Computed values

Ti6PtSn2 (space group P-62m) by DFT (PBEsol) => formation energy -0.48 eV/atom
Na2MgHgF6 (space group R3) by DFT (PBEsol) => formation energy -2.56 eV/atom